RaTeS3 (Pnma), temperature: 300 by Boltzmann equation in PET-MAD, on a structure that the potential relaxed and DFT didn't -> Tr(κL)/3 at 300 K (BTE, ML interatomic potential) 0.57 W m-1 K-1, κph at 300 K along the most thermally conductive direction, from the BTE using a machine learning potential (MLP) 0.65 W m-1 K-1, κL along the lowest-κ direction at 300 K (MLIP, BTE) 0.49 W m-1 K-1, ratio of largest to smallest principal lattice thermal conductivity at 300 K from the phonon Boltzmann equation with a machine-learnt potential 1.34, average isotopically pure lattice thermal conductivity at 300 K (BTE, machine-learning potential) 0.57 W m-1 K-1, mean relative phonon linewidth at 300 K (BTE, machine-learning potential) 6.3 %